DFT results

- bare β-Si3N4(0001), reaction InMe3 → InMe2* + Me* (dissociative adsorption), 1.50 nm² supercell: r2SCAN+rVV10 (remark: other bonds change too) zero-point correction to the reaction energy (from the separated reactants to the product) 0.15 eV
- gaseous Ti(OMe)3, name: trimethoxotitanium: PBE0-D3(BJ)//ωB97X-D3(BJ) (remark: not checked against measurements) vertical ionization energy 6.89 eV, adiabatic ionization energy 6.63 eV
- quartz (silica) in P3_221, N at the O position: HSE (remark: the host's gap may be too narrow; not checked against measurements) transition level above valence band (+1/0) 1.33 eV, transition level below conduction band (+1/0) 6.49 eV, transition level above valence band (0/-1) 3.73 eV, transition level below conduction band (0/-1) 4.09 eV
- amorphous In-Ga-Zn-O (In:Ga:Zn = 1:3:2), O atom (bonded to 3 Ga; 2.71 Å from the defect) at an O vacancy holding one H (charge +1; as H on metal; the missing O was bonded to 3 Ga; nearest metals Ga at 1.7 Å, Ga at 1.9 Å, Ga at 2.0 Å, Zn at 3.5 Å and Zn at 3.5 Å): LAK on r2SCAN geometries (remark: such values missed their lab check; a learned potential made the glass) quadrupole coupling C_Q of ¹⁷O 5.86 MHz